r²SCAN+rVV10 with HSE06 band edges gives a copper gallium diselenide (110)/zinc germanium phosphide (110) junction a hole barrier from the film into the substrate of -0.00918 eV and an electron barrier from the substrate into the film of -0.513 eV.
DFT (r2SCAN) predicts that Mn₃Fe₃Co₂Ni₄ in P4mm has a net magnetic moment μ of 2.32 Bohr magnetons per atom.
r²SCAN+rVV10 with HSE06 band edges predicts that the V₃Sn(110)/trigonal silicon nitride (101̄0) contact (remark: this method failed a lab check: a barrier's change between two metals on one substrate) has an n-type barrier height of 3.39 eV and a p-type barrier height of 2.76 eV.
r²SCAN+rVV10 gives niobium(110)/thorium dioxide (111) a metal–substrate distance of 1.58 Å.
r²SCAN+rVV10 predicts that sodium bromide (100) on top of cesium fluoride (100), fit 2 has a work of separation of 0.208 J/m2, a shortest nearest-neighbour distance across the interface of 2.20 Å and an interface dipole of 0.705 eV.
HSE06 with spin–orbit coupling predicts that InₓGa₁₋ₓAs (x = 0.375)/AlAs₁₋ₓSbₓ (x = 0.25), coherently strained to (001)-oriented In₀.₃₇₅Ga₀.₆₂₅As has an electron barrier from the first layer into the second layer of 0.633 eV, a hole barrier from the first layer into the second layer of 0.215 eV, a calculated bandgap of the first layer of 0.743 eV and a calculated bandgap of the second layer of 1.59 eV.
r²SCAN+rVV10 with HSE06 band edges gives a strontium oxide (100)/lanthanum hafnate (110) junction a hole barrier from the film into the substrate of 0.580 eV and an electron barrier from the substrate into the film of -0.549 eV.
r²SCAN+rVV10 gives I4/m CsAgO(101) on P63/mmc WSe2(0001) a work of separation of 0.177 J/m2, a shortest nearest-neighbour distance across the interface of 3.48 Å and an interface dipole of -1.23 eV.
r²SCAN+rVV10 with HSE06 band edges gives a magnesium fluoride (110)/SrAu₂O₄(112) junction a hole barrier from the film into the substrate of -3.34 eV and an electron barrier from the substrate into the film of 3.16 eV.
r²SCAN+rVV10 with HSE06 band edges predicts that a strontium fluoride (111)/potassium trisulfide (110) junction has a hole barrier from the film into the substrate of -4.90 eV and an electron barrier from the substrate into the film of 1.80 eV.
r²SCAN+rVV10 with HSE06 band edges predicts that F-43m InP(100) on Pnnm In4Se3(010) has a hole barrier from the film into the substrate of -0.332 eV and an electron barrier from the substrate into the film of 0.427 eV.
DFT (r2SCAN) gives Hf₆PtSb₂ in P6̄2m a decomposition energy ΔEd (compound minus competing phases) of -46 meV per atom and a total DOS at the Fermi energy of 0.49 per eV per atom.
r²SCAN+rVV10 gives I4/mcm Pt3Ge(101) on P212121 BeO2H2(101) a shortest nearest-neighbour distance across the interface of 1.90 Å and an interface dipole of 1.20 eV.
r²SCAN+rVV10 with HSE06 band edges gives the titanium(0001)/gallium antimonide (111)B contact, fit 3 (remark: this method failed a lab check: a barrier's change between two metals on one substrate) an n-type barrier height of 0.701 eV and a p-type barrier height of -0.0865 eV.
r²SCAN+rVV10 gives osmium(0001)/tantalum hemicarbide (011̄2) a work of separation of 4.33 J/m2, an interfacial work of adhesion (bounded above by 2γ of the metal) of 4.33 J/m2, a contact angle of 79.1 ° and a metal–substrate distance of 2.02 Å.
r²SCAN+rVV10 predicts that tantalum dioxide (100) on top of magnesium oxide (100) has a shortest nearest-neighbour distance across the interface of 1.97 Å and an interface dipole of 1.45 eV.
r²SCAN+rVV10 with HSE06 band edges gives an yttrium nitride (100)/lithium chloride (100) junction a hole barrier from the film into the substrate of 2.11 eV and an electron barrier from the substrate into the film of -4.72 eV.
r²SCAN+rVV10 gives Pm-3n V3Sn(110) on F-43m BN(110) a shortest nearest-neighbour distance across the interface of 2.01 Å and an interface dipole of -1.36 eV.
DFT (r2SCAN) predicts that Nb₆Ga₃N₂ in P6₃/mcm has a mean atomic volume of 15.0 Å³ per atom.
r²SCAN+rVV10 with HSE06 band edges predicts that a lanthanum oxyfluoride (100)/LaSb₅O₁₂(101̄4) junction has a hole barrier from the film into the substrate of 0.295 eV and an electron barrier from the substrate into the film of 1.98 eV.
r²SCAN+rVV10 gives Ta₂Ni(101) on top of zinc tungstate (110) (remark: this method failed a lab check: work of separation) a work of separation of 2.62 J/m2.
r²SCAN+rVV10 with HSE06 band edges predicts that Fm-3m BaF2(111) on P63/mmc WSe2(0001) has a hole barrier from the film into the substrate of -3.86 eV and an electron barrier from the substrate into the film of 3.56 eV.
r²SCAN+rVV10 predicts that Fm-3m CdF2(111) on C2/c LuNbO4(22-1) has a work of separation of 1.93 J/m2, a shortest nearest-neighbour distance across the interface of 2.18 Å and an interface dipole of -0.607 eV.
r²SCAN+rVV10 with HSE06 band edges predicts that a calcium sulfide (100)/calcium cyanamide (011̄2) junction has a hole barrier from the film into the substrate of 0.490 eV and an electron barrier from the substrate into the film of -0.968 eV.
r²SCAN+rVV10 predicts that tantalum(110)/tantalum pentoxide (100) (remark: this method failed a lab check: a work of adhesion's change between two substrates) has a work of separation of 2.47 J/m2, an interfacial work of adhesion (bounded above by 2γ of the metal) of 2.47 J/m2 and a contact angle of 97.9 °.
r²SCAN+rVV10 with HSE06 band edges predicts that the LaPt₂(110)/boron phosphide (110) contact (remark: this method failed a lab check: a barrier's change between two metals on one substrate) has an n-type barrier height of 1.29 eV and a p-type barrier height of 0.656 eV.
r²SCAN+rVV10 predicts that platinum(100) on top of lanthanum oxyselenide (011̄1) has a shortest nearest-neighbour distance across the interface of 2.10 Å and an interface dipole of 1.92 eV.
HSE06 with spin–orbit coupling predicts that In₀.₅Al₀.₀₆₂₅Ga₀.₄₃₇₅As/Al₀.₆₂₅Ga₀.₃₇₅As₀.₄₃₇₅Sb₀.₅₆₂₅, coherently strained to (001)-oriented InP has an electron barrier from the first layer into the second layer of 0.994 eV, a hole barrier from the first layer into the second layer of -0.249 eV, a calculated bandgap of the first layer of 0.742 eV and a calculated bandgap of the second layer of 1.49 eV.
r²SCAN+rVV10 predicts that platinum(110) on top of boron phosphide (110) has a shortest nearest-neighbour distance across the interface of 2.11 Å and an interface dipole of -0.0523 eV.
r²SCAN+rVV10 gives strontium(0001) on top of HgIn(011̄2) a work of separation of 1.54 J/m2, a shortest nearest-neighbour distance across the interface of 3.17 Å and a junction contact potential of -1.21 eV.
r²SCAN+rVV10 with HSE06 band edges gives Pt(001) on CaSnO3(001) (orthorhombic perovskite structure) an n-type barrier height of 1.48 eV.
r²SCAN+rVV10 predicts that iridium(100) on top of magnesium sulfide (100) has a shortest nearest-neighbour distance across the interface of 2.42 Å and an interface dipole of 2.34 eV.